compound	symmetry	case	functional	remark	result
Pb2P3O10	Cm	structure optimized with r2SCAN, axes chosen so that b > a > c	r²SCAN + SOC	-	ρ_0λ from the directionally averaged conductivity in the constant-mean-free-path approximation 43.5 ×10⁻¹⁶ Ω m²
alpha-Al2O3	R-3c	Mg on Al's site, charge -1, no free-carrier scattering, 1e20 defects/cm³	r²SCAN + T-matrix and Boltzmann transport	this method missed its lab check on dopants that give free carriers	mode-averaged phonon scattering rate at 2 THz due solely to defect-induced mass disorder 0.00069 ns⁻¹; mode-averaged phonon scattering rate at 3 THz due solely to defect-induced mass disorder 0.0038 ns⁻¹; mode-averaged phonon scattering rate at 4 THz due solely to defect-induced mass disorder 0.013 ns⁻¹; mode-averaged phonon scattering rate at 6 THz due solely to defect-induced mass disorder 0.098 ns⁻¹; mode-averaged phonon scattering rate at 8 THz due solely to defect-induced mass disorder 0.58 ns⁻¹; mode-averaged phonon scattering rate at 12 THz due solely to defect-induced mass disorder 1.1 ns⁻¹